Simulation summary

When the F-F pair ($\mathrm{F_{i}}$–$\mathrm{F_{i}}$) in alpha-germanium (at the measured lattice, charge 0, C2h symmetry, local vibrational mode: the 3rd highest of 4, shared by the defect's F and F) is calculated with r2SCAN meta-GGA (remark: the cell may be too small), the angular deviation from ⟨111⟩ of the motion of one atom of the defect's fluorine pair is 2 °.
When Ca on In's site in bixbyite In2O3 (Ia-3) (C2-symmetric In site, charge +1, no free-carrier scattering, 1e20 defects/cm³) is calculated with PBEsol (partly with r2SCAN force constants) + T-matrix and Boltzmann transport (remark: the same calculation in r2SCAN missed its lab check on dopants that give free carriers; the defect's scattering is probably a little low), the lattice thermal conductivity at 300 K with defect scattering from force-constant changes only is 10.6 W/m·K.
When Zn2SnO4 (P4122) with Zr on 25% of the Sn sites (3.1×10²¹ cm⁻³) (periodic array of neutral dopants, at the undoped r2SCAN lattice, no spin-orbit coupling) is calculated with HSE06 on r2SCAN geometries (remark: not checked against measurements), the CB velocity ratio (doped/undoped, corrected for zone folding, at the E$_F$ expected for 1 e⁻ per dopant) is 1.03, the spectral weight of the unfolded conduction band at the hypothetical E$_F$ for n = N$_{dopant}$ is 87 %, the Zr contribution to the conduction band at the energy reached by filling it with one electron per dopant is 2.3 % and the CB weight on replaced host atom (undoped, at E$_F$ for n = N$_{dopant}$) is 6.1 %.
We ran rev-vdW-DF2 on the surface reaction Ru(CH$_3$C(CH$_2$)CH$_3$)Cl(CO)$_3$(ads) → RuCl(CO)$_3$(ads) + CH$_3$C(CH$_2$)CH$_3$(ads) on RuAl(110) with mixed Al/Ru termination (remark: this method puts whole depositions too far uphill; a ligand is bound by another atom than usual) and found that its ΔE of reaction with adsorbates at infinite separation is -0.26 eV.
When a bilayer of GaSe-type Ga2SeTe (Se-Ga-Ga-Te from the bottom) in AbbA BaaB stacking (sites lettered from the bottom, anions in capitals) is calculated with r2SCAN+rVV10, the interlayer separation measured between the facing planes of atoms is 3.451 angstrom, the rigid-layer shear mode frequency is 11.9 1/cm and the interlayer breathing mode of rigid layers is 23.1 1/cm.
When an extra H atom in amorphous Ta4N (in one cell, at the most stable site, with nearby atoms Ta 1.96, Ta 2.00, Ta 2.05, Ta 2.06 Å away) is calculated with r2SCAN meta-GGA (remark: a learned potential made the glass), the Bader effective charge of H is -0.65 e, the rough estimate of the partial volume of hydrogen is 1.7 Å3 and the largest displacement magnitude among host atoms (on Ta) is 0.07 angstrom.
We ran rev-vdW-DF2 on Si-terminated ZrSi$_2$(021) with subsurface interstitial F (axes c < a < b, 1.6 F atoms/nm², most stable site 2.58 to 5.16 Å deep) and found that its F z-coordinate relative to the top atoms of the clean slab (positive towards vacuum) is -3.99 angstrom, its distance from the fluorine atom to its nearest silicon neighbor is 1.77 angstrom, its distance from the fluorine atom to its nearest zirconium neighbor is 2.19 angstrom and its Bader charge of the fluorine atom is -0.93 e.
We ran HSE06 ΔSCF on r2SCAN geometries on the Hf-Sc pair (HfAl–ScAl) in wurtzite aluminum nitride (P6$_3$mc, #186) (charge +1, atom: Sc with 5 N at 2.02 to 2.81 Å, part of the defect) (remark: such values missed their lab check, which had only other elements) and found that its ΔE$_B$(Sc 2p) relative to Sc_Al (q = 0) is 0.52 eV.
We ran HSE06 on r2SCAN geometries on substitutional Ta on the Si site at the Si-core 90° Shockley partial in the basal plane of hexagonal silicon carbide (P6$_3$mc, #186) (4H polytype, Burgers vector 1/3⟨1-100⟩, line along ⟨11-20⟩, glide plane (0001), core structure: glide set, with the double-period reconstruction, one defect per 12.3 Å of line) (remark: not checked against measurements) and found that its equilibrium charge state q at the dislocation core for E$_F$ = E$_{VBM}$ + E$_g$/2 is 1 e, its most stable charge state in the bulk with the Fermi level at mid-gap is 1 e, its Fermi level above the bulk VBM at which the defect at the core changes between charge states +1 and 0 is 1.95 eV, its +1/0 charge-state transition energy in the bulk crystal, away from the dislocation, referenced to the bulk valence band edge is 2.51 eV and its 0/-1 charge-state transition energy in the bulk crystal, away from the dislocation, referenced to the bulk valence band edge is 3.13 eV.
When an O atom (bonded to 1 In, 1 Ga and 1 Zn; 3.50 Å from the defect) at an O vacancy (charge +2; the missing O was bonded to 1 In and 2 Ga; nearest metals Ga at 1.9 Å, Ga at 2.1 Å, In at 2.1 Å, In at 3.3 Å and Ga at 3.5 Å) in amorphous In-Ga-Zn-O (In:Ga:Zn = 3:2:1) is calculated with r2SCAN meta-GGA (remark: such values missed their lab check; a learned potential made the glass; includes a lasting rearrangement of the glass), the ¹⁷O quadrupole coupling constant (C_Q) is 4.32 MHz and the quadrupole asymmetry parameter η is 0.48.
When an Ag interstitial defect ($\mathrm{Ag_{i}}$) in hexagonal hafnium (P6$_3$/mmc, #194) is calculated with optB86b-vdW on r2SCAN geometries (remark: not checked against measurements), the solution energy of Ag relative to bulk Ag is 3.50 eV.
When the Ti-O pair ($\mathrm{Ti_{Zr}}$–$\mathrm{O_{i}}$) in monoclinic zirconium dioxide (in its lowest form at each charge) is calculated with HSE06 hybrid DFT (remark: not checked against measurements), the relaxation volume ΔV$_{rel}$ of the +1 charge state, Fermi energy at the valence band edge is 1.4 Å3 and the relaxation volume in charge state +1 with the Fermi level at the conduction band minimum is 0.9 Å3.
We ran harmonic transition-state theory on RPBE//rev-vdW-DF2 on the decomposition of SiBr$_3$N(CH$_3$)$_2$* to SiBr$_2$N(CH$_3$)$_2$* and Br* on the Sc/Si-terminated (010) surface of ScSi indexed with c < a < b (remark: it probably has a faster way to split; no saddle, as the path falls straight to the products; a reactant or product has no intact minimum; further bonds break past the saddle) and found that its log10(k$_{rev}$/s⁻¹) at 300 °C, per site at unit coverages is -8.1.
When an O atom (of a hydroxyl; neighbours Zn at 2.14 Å (which has 4 O), In at 2.24 Å (6 O), In at 2.38 Å (6 O); H at 0.988 Å; 0.99 Å from the defect) at interstitial H (charge -1; as a hydroxyl; nearest metals In at 2.6 Å, In at 2.6 Å, In at 2.8 Å, In at 2.9 Å and Zn at 2.9 Å) in amorphous In-Ga-Zn-O (In:Ga:Zn = 10:1:1) is calculated with HSE06 on r2SCAN geometries (remark: such values missed their lab check; a learned potential made the glass; metals trap two of the electrons, and in HSE06 such forms are almost never as stable as charge +1; includes a lasting rearrangement of the glass), the ¹⁷O quadrupole coupling constant (C_Q) is -5.50 MHz and the quadrupole asymmetry parameter η is 0.28.
We ran PBE0-D3(BJ) on r2SCAN+rVV10 geometries on the reaction Si-O + NH3 → Si-NH2 + H-O of one molecule with one Si-O bond in glassy La$_2$Si$_2$O$_7$ (at one 1.71 Å bond picked as typical, with the attacked Si bonded to 4 O, and the leaving O to 2 Si and 1 La at angles of 88° and 127° to the bond) (remark: the same calculation in r2SCAN+rVV10 missed its lab check on reaction energies; a learned potential made the glass; other bonds change too; the search is unsure in glasses with a metal; includes a lasting rearrangement of the glass) and found that its ΔE$_{rxn}$ (vs. free molecule + empty glass, negative = favourable) is 1.35 eV.
When the product-side complex of the gas-phase protolysis Hf(N(CH$_3$)$_2$)4 + N$_2$H$_4$ = Hf(N(CH$_3$)$_2$)3(NH$_2$NH) + HN(CH$_3$)$_2$ (singlet) is calculated with PW6B95-D3(BJ)//ωB97X-D3(BJ) (remark: not checked against measurements), the enthalpy minus the summed enthalpies of the isolated reactants, all at 298 K is -87.9 kJ/mol.
When an O atom (bonded to 4 Zn; 3.32 Å from the defect) at interstitial H (charge +1; as a hydroxyl; nearest metals Zn at 2.4 Å, Zn at 2.6 Å, Zn at 3.1 Å, Ga at 3.1 Å and Zn at 3.1 Å) in amorphous Ga-Zn-O with Ga:Zn = 1:5 is calculated with r2SCAN meta-GGA (remark: such values missed their lab check; a learned potential made the glass), the ¹⁷O quadrupole coupling constant (C_Q) is 3.17 MHz and the quadrupole asymmetry parameter η is 0.63.
We ran ωB97M-V/C-PCM//B3LYP-D4 on Ge-Si bond oxidation by H$_2$O$_2$ + HF in water (SiGe, cluster model GeH$_3$-SiH$_3$) (3 further explicit waters, etchant at 1 mol/L, its parts already together, multistep oxidation) (remark: this method missed its lab check; the change with temperature is unreliable; ωB97M-V's barriers for Ge and SiGe are far above those from measured etch rates) and found that its log10 of the pseudo-first-order Eyring rate constant per bond in s⁻¹ at 80 °C and 1 mol/L preassociated etchant is -9.0.
We ran r2SCAN+rVV10 on a surface O atom (bonded to Ga, and to In of the adsorbate; level with the adsorbate-free surface's top heavy atom) beside the adsorbed product of the step O-H* + InMe3 → O-InMe2* + CH4 on GaAs(110) slab with each top Ga terminated by a single OH and each top As by a single H (coverage 0.74 per nm²) (remark: the surface is metastable, as it has a lower form; the product may have lower forms) and found that its d_O-Ga is 1.76 angstrom and its substrate–adsorbate bond distance d(O–In) is 2.08 angstrom.
When a substitutional Mn impurity at the Si site (MnSi) in zinc blende Si$_{0.5}$Ge$_{0.5}$ (an ordered alloy, charge -2, spin 5/2, about Td symmetry, nucleus: Si with 4 Ge at 2.39 to 2.40 Å, 7.88 Å from the atom with the most spin, mean of 12 alike) is calculated with PBEsol on HSE06 geometries, the Voronoi atomic spin population ρ is 0.009 electrons.
We ran ωB97X-D3(BJ) on gaseous BH2(NiPr2)⁺ (doublet, cation of: (diisopropylamino)borane) and found that its central atom–ligand distance d(B–H) is 1.192 angstrom, its B–N interatomic distance is 1.472 angstrom, its angle H-B-H is 124 ° and its angle H-B-N is 118 °.
We ran r2SCAN+rVV10 on a single Xe atom on free-standing monolayer hexagonal BN with a one-ring nanopore of six missing atoms, rimmed by 6 atoms each with one H (at the transition state for passing through) and found that its pore widening as mean in-plane displacement of the nearest H atoms away from the guest is 0.16 angstrom.
We ran rev-vdW-DF2 + harmonic transition-state theory on outward F diffusion at the C49-TiSi$_2$(021) surface with Si termination (axes a < c < b, 1.2 F atoms/nm², from its most stable site 2.37 to 4.73 Å deep to that up to 2.37 Å deep) (remark: not checked against measurements; the real surface would probably be partly covered by its own adatoms; metastable, as a structure with a displaced host atom lies lower; a lower route may have been missed; almost no barrier, so only a formal rate) and found that its base-10 logarithm of the rate constant in s⁻¹ at 200 °C is 12.7, its base-10 logarithm of the rate constant in s⁻¹ at 300 °C is 12.7 and its base-10 logarithm of the rate constant in s⁻¹ at 400 °C is 12.7.
We ran PBE0-D3(BJ)//ωB97X-D3(BJ) on the insertion reaction ScCl$_3$ + SiHCl → Sc(SiHCl$_2$)Cl$_2$ in the gas phase (remark: the same calculation in ωB97M-V missed its lab check on transition metals' reaction enthalpies; a species has a lower isomer; the bond is only partly broken in the product) and found that its 298 K reaction enthalpy is -143.4 kJ/mol.